Simulation summary

With r2SCAN+rVV10 on rescaled rev-vdW-DF2 geometries, we obtain for a single Co dopant replacing a host atom 2.1 Å under the Ru(0001) surface (remark: the same calculation in rev-vdW-DF2 missed its lab check on pure metals; its moment differs between functionals, so its structure may too; reference state: a lower magnetic state may have been missed) a segregation energy relative to the equivalent site 4.2 Å below the surface (negative if this site is favored) of -0.16 eV. Calculations on interstitial Li at the coherent twin boundary on (111) in SiC (space group F-43m) (a rotation twin, charge +1) with HSE06 on r2SCAN geometries (remark: not checked against measurements) yield a minimum segregation energy over sites in the planar fault, for the side of the polar fault on which the defect has the lower energy, negative if bound to the fault of 0.122 eV and a dopant segregation energy at the most favorable site near the fault, taken from the side of the polar fault with the lower dopant energy, negative values meaning segregation is favored of 0.006 eV.